Calculated properties

[detailed balance with unit sticking on optB88-vdW//rev-vdW-DF2] Al(CH3)2Br on Mo(111) (remark: the same calculation in rev-vdW-DF2 missed its lab check on binding energies): log10 of the rate constant for desorption in s⁻¹ at 200 °C = -15.3, log10 of the rate constant for desorption in s⁻¹ at 300 °C = -9.4, log10 of the rate constant for desorption in s⁻¹ at 400 °C = -5.3
[PBE0-D3(BJ) on r2SCAN+rVV10 geometries] F-doped silicon oxide (SiOF) with 7 at.% F (amorphous Si36F8O68 model), reaction Si-F + HF → Si-F + HF of one molecule with one Si-F bond, at one 1.58 Å bond picked for a low transition state, with the attacked Si bonded to F at 1.58, O at 1.60, O at 1.61 and O at 1.61 Å, and the leaving F to Si at 1.58 Å, the 1st of 2 such (remark: barely checked against measurements; the glass is a bond-switching model; probably about 0.2 eV too low, to judge by coupled cluster on molecules): barrier height ΔE‡ relative to the infinitely separated molecule and glass = 1.17 eV, E_act with respect to the molecule's most favorable state next to the bond = 1.50 eV
[B2GP-PLYP-D3(BJ)//ωB97X-D3(BJ)] BCl(OSiH3)⁻/BCl2(OSiH3) DEA channel (gas phase, Cl atom loss with anion rearrangement) (remark: not checked against measurements): 0 K thermochemical limit for the reaction = 2.55 eV
[r2SCAN meta-GGA] Σ19 (116)[1-10] symmetric tilt grain boundary in fcc Cu (remark: may include another fault beside the boundary; a lower structure may exist; may depend on the cell's size): min. Cu-Cu interatomic distance, d_min = 2.34 angstrom